Calculated properties

Compound & System & Functional & Remark & Result \\
\hline
isolated neutral F–Tc diatomic system & lowest-energy electronic solution found, head-on encounter, energy as E$_{CM}$ & scalar-relativistic MP2 & not checked against measurements & classical turning point at 1 eV 1.430 angstrom; classical turning point at 3 eV 1.378 angstrom; classical turning point at 10 eV 1.250 angstrom; classical turning point at 30 eV 1.071 angstrom; classical turning point at 100 eV 0.848 angstrom; classical turning point at 300 eV 0.657 angstrom \\
clean Ru(0001) & reaction Si(nBu)(OH)3 → C4H11O3Si* + H* (by O-H scission; Si(nBu)(OH)3 = butyltrihydroxysilane), 1.01 nm² supercell & rev-vdW-DF2//r2SCAN+rVV10 & r2SCAN+rVV10 missed its lab check on barriers & reaction barrier from the adsorbed state 0.47 eV; E$_{TS}$ − E(separated reactants) -0.86 eV \\
a vacancy of Se beside a vacancy of Se in the same plane in free-standing monolayer GeSe (puckered) & - & rev-vdW-DF2 & the same atoms are lower as another defect; not checked against measurements & neutral-state formation energy with the Se chemical potential set to elemental solid Se 3.40 eV; ΔE$_{f}$, neutral charge state, Ge-rich conditions 2.82 eV; ΔE$_{f}$, neutral charge state, Se-rich conditions 3.40 eV \\
gas-phase reaction [InCl2(NMe2)]2 → 2 InCl2(NMe2) & - & ωB97M-V//PBE0-D3(BJ) & not checked against measurements & dissociation enthalpy ΔH at 298 K 251.3 kJ mol⁻¹; ΔG$_{rxn}$ at 298 K and 1 bar 185 kJ mol⁻¹; ΔG$_{rxn}$ at 500 K and 1 bar 140 kJ mol⁻¹; ΔG$_{rxn}$ at 700 K and 1 bar 98 kJ mol⁻¹ \\